Calculated properties

We ran r2SCAN on Al2Ga5P3Sb4 (space group R3m) (under biaxial strain of -1.5% in the (0001) plane) and found that its lattice constant a is 4.080 Å, its lattice constant c is 71.56 Å, its density is 4.745 g/cm³, its mean distance to the nearest neighbour is 2.466 Å, its shortest distance from Ga to its first shell of neighbours is 2.366 Å and its longest distance from Ga to its first shell of neighbours is 2.651 Å. When SnIn (space group P4/mmm) is calculated with r2SCAN, the lattice constant a is 3.200 Å, the lattice constant c is 5.258 Å, the density is 7.204 g/cm³, the mean distance to the nearest neighbour is 3.200 Å, the shortest distance from Sn to its first shell of neighbours is 3.200 Å and the longest distance from Sn to its first shell of neighbours is 3.468 Å. We ran PBEsol on Ca4ZnCdAs4 (space group Cm) and found that its lattice constant a is 16.00 Å, its lattice constant b is 4.226 Å, its lattice constant c is 7.050 Å, its density is 4.445 g/cm³, its mean distance to the nearest neighbour is 2.718 Å and its β of the conventional cell is 91.03 °. When CuWTi (space group P4/nmm) (under biaxial strain of +2.4% in the (110) plane) is calculated with r2SCAN, the lattice constant a is 3.156 Å, the lattice constant c is 9.044 Å, the density is 10.89 g/cm³, the mean distance to the nearest neighbour is 2.614 Å, the shortest distance from Ti to its first shell of neighbours is 2.624 Å and the longest distance from Ti to its first shell of neighbours is 2.810 Å. When Hg2Cd2Mg2TeS5 (space group C2) (uniaxially strained by -1.5% along [010]) is calculated with HSE06, the lattice constant a is 6.004 Å, the lattice constant b is 17.39 Å, the lattice constant c is 6.003 Å, the density is 5.101 g/cm³, the mean distance to the nearest neighbour is 2.530 Å and the shortest distance from Cd to its first shell of neighbours is 2.528 Å. We ran r²SCAN+D3(BJ) on ordered GaTe0.125Se0.875 (space group P3m1) (uniaxially strained by +0.75% along [11-20]) and found that its lattice constant a is 3.799 Å, its lattice constant c is 32.36 Å, its density is 5.059 g/cm³, its mean distance to the nearest neighbour is 2.456 Å, its shortest distance from Te to its first shell of neighbours is 2.590 Å and its longest distance from Te to its first shell of neighbours is 2.592 Å. When ZrTi2O (space group Cmmm) is calculated with r2SCAN, the lattice constant a is 4.665 Å, the lattice constant b is 8.398 Å, the lattice constant c is 3.024 Å, the density is 5.690 g/cm³, the mean distance to the nearest neighbour is 2.145 Å and the mean distance from Ti to its 2 nearest neighbours is 2.083 Å. When PbSrS2 (space group R-3m) is calculated with r2SCAN, the lattice constant a is 4.255 Å, the lattice constant c is 20.89 Å, the density is 5.458 g/cm³ and the mean distance to the nearest neighbour is 3.007 Å. We ran r2SCAN on Pb4SSe2Te (space group R3m) and found that its lattice constant a is 4.395 Å, its lattice constant c is 43.02 Å, its density is 7.935 g/cm³ and its mean distance to the nearest neighbour is 3.079 Å. When CdSbBr (space group P2_1/m) is calculated with rVV10, the lattice constant a is 4.823 Å, the lattice constant b is 4.269 Å, the lattice constant c is 9.419 Å, the density is 5.490 g/cm³, the mean distance to the nearest neighbour is 2.798 Å and the mean distance from Sb to its 3 nearest neighbours is 2.876 Å. We ran r2SCAN on Li2NaBrI2 (space group I4/mmm) (4 GPa) and found that its lattice constant a is 4.040 Å, its lattice constant c is 17.34 Å, its density is 4.348 g/cm³, its mean distance to the nearest neighbour is 2.787 Å, its shortest distance from I to its first shell of neighbours is 2.867 Å and its longest distance from I to its first shell of neighbours is 3.007 Å. When ordered Mg0.5Cd0.5Se (space group Pc) is calculated with r2SCAN, the lattice constant a is 4.070 Å, the lattice constant b is 7.670 Å, the lattice constant c is 7.447 Å, the density is 4.631 g/cm³, the mean distance to the nearest neighbour is 2.605 Å and the β of the conventional cell is 114.7 °. When ZnCuY2As2O2 (space group P-4m2) is calculated with r2SCAN, the lattice constant a is 3.864 Å, the lattice constant c is 9.002 Å, the density is 6.038 g/cm³ and the mean distance to the nearest neighbour is 2.364 Å. When GaAl4N5 (space group I-4) (at 2.5 GPa) is calculated with r2SCAN, the lattice constant a is 6.920 Å, the lattice constant c is 4.378 Å, the density is 3.924 g/cm³, the mean distance to the nearest neighbour is 1.888 Å, the shortest distance from N to its first shell of neighbours is 1.880 Å and the longest distance from N to its first shell of neighbours is 1.949 Å. Measurements on MgS (Fm-3m) find a density of 2.66 g/cm³ (calculated from X-ray cell). We ran r2SCAN on MgS (space group P4_2/mnm) and found that its lattice constant a is 6.809 Å, its lattice constant c is 4.059 Å, its density is 1.989 g/cm³, its mean distance to the nearest neighbour is 2.427 Å, its shortest distance from S to its first shell of neighbours is 2.427 Å and its longest distance from S to its first shell of neighbours is 2.466 Å. We ran r2SCAN on Ag3Zr6TiHf2 (space group Cmmm) (under biaxial strain of +3% in the (001) plane) and found that its lattice constant a is 4.588 Å, its lattice constant b is 13.78 Å, its lattice constant c is 8.102 Å, its density is 8.271 g/cm³, its mean distance to the nearest neighbour is 3.035 Å and its shortest distance from Ti to its first shell of neighbours is 3.079 Å. We ran r²SCAN+D3(BJ) on SnHfSe4 (space group Cm) and found that its lattice constant a is 6.556 Å, its lattice constant b is 3.791 Å, its lattice constant c is 12.55 Å, its density is 6.528 g/cm³, its mean distance to the nearest neighbour is 2.686 Å and its mean distance from Se to its 3 nearest neighbours is 2.688 Å. When CuAu-ordered Ga0.5Al0.5As (space group P-4m2) is calculated with r2SCAN, the lattice constant a is 4.014 Å, the lattice constant c is 5.665 Å, the density is 4.486 g/cm³, the mean distance to the nearest neighbour is 2.455 Å, the shortest distance from As to its first shell of neighbours is 2.453 Å and the longest distance from As to its first shell of neighbours is 2.459 Å. When inverse Heusler Mn2RuSn (space group F-43m) is calculated with r2SCAN, the lattice constant a is 6.310 Å, the density is 8.714 g/cm³, the mean distance to the nearest neighbour is 2.732 Å, the shortest distance from Sn to its first shell of neighbours is 2.732 Å and the longest distance from Sn to its first shell of neighbours is 2.732 Å. When GeS2 (space group Ibam) is calculated with PBEsol (remark: doubtful), the lattice constant a is 6.670 Å and the lattice constant b is 8.407 Å. In the lab, Cu2ZnSnS4 (I-42m) shows a = 5.427, c = 10.848 Å (kesterite, powder, X-ray diffraction) and a density of 4.567 g/cm³ (kesterite, powder, X-ray density, X-ray diffraction). We ran r2SCAN on Cu2ZnSnS4 (space group I-42m) and found that its lattice constant a is 5.404 Å, its lattice constant c is 10.85 Å, its density is 4.604 g/cm³, its mean distance to the nearest neighbour is 2.320 Å and its mean distance from S to its 4 nearest neighbours is 2.345 Å. When Fr2RbH3 (space group I4/mmm) is calculated with r2SCAN, the lattice constant a is 4.502 Å, the lattice constant c is 19.00 Å, the density is 4.608 g/cm³ and the mean distance to the nearest neighbour is 3.081 Å. We ran r2SCAN on In2ScN3 (space group P3m1) (under biaxial strain of +2% in the (0001) plane) and found that its lattice constant a is 3.588 Å, its lattice constant c is 8.422 Å, its density is 5.599 g/cm³, its mean distance to the nearest neighbour is 2.142 Å, its shortest distance from In to its first shell of neighbours is 2.167 Å and its longest distance from In to its first shell of neighbours is 2.189 Å. Experimentally, PdO2 (rutile, P42/mnm) has a density of 7.44 g/cm³ (powder, pycnometric). When PdO2 (space group P6_3mc) is calculated with r²SCAN+D3(BJ), the lattice constant a is 3.056 Å, the lattice constant c is 8.412 Å, the density is 6.756 g/cm³, the mean distance to the nearest neighbour is 2.012 Å, the shortest distance from Pd to its first shell of neighbours is 2.012 Å and the longest distance from Pd to its first shell of neighbours is 2.012 Å.